La<sub>2</sub>S<sub>2</sub>Te [I4/mmm, tetragonal], at 4 GPa by DFT-PBE (remark: doubtful) → electron band mass 0.50 m₀
zinc-blende AlAs [F-43m], +3% shear strain between [001] and [110] by mBJ (remark: doubtful) → electron band mass 0.36 m₀ [experiment: unstrained AlAs (zinc blende, F-43m): electron mass = 0.71 m_e (density-of-states)]
In2GaAlO6 [R3] by RPBE → electron band mass 0.20 m₀
Sc<sub>2</sub>BaSnO<sub>6</sub> [R3, rhombohedral] by DFT-r2SCAN → electron band mass 0.56 m₀
SrCaAsI [Pmm2, orthorhombic] by DFT-PBEsol → electron band mass 0.27 m₀
Ge<sub>3</sub>N<sub>2</sub>O<sub>3</sub> [Cmc2<sub>1</sub>, orthorhombic] by SCAN → electron band mass 0.21 m₀
AlB<sub>5</sub>N<sub>6</sub> [R32, rhombohedral], +1% biaxial strain in the (0001) plane by GFN1-xTB (tight binding) → electron band mass 1.25 m₀
AlGaO3 [Pnma] by r2SCAN+rVV10 → electron band mass 0.31 m₀
GeSe, 2D slab, +3% biaxial strain in its plane by DFT-PBE → electron band mass 0.26 m₀
KScTi2O6 [P4/mmm] by DFT-PBEsol (remark: doubtful) → electron band mass 0.56 m₀
W3MoS4Se4 [P3m1], -1% biaxial strain in the (0001) plane by GFN1-xTB (tight binding) → electron band mass 1.10 m₀
Y<sub>2</sub>SiWO<sub>8</sub> [I-4, tetragonal], +1.5% uniaxial strain along [001], other dimensions held by DFT-PBEsol → electron band mass 2.10 m₀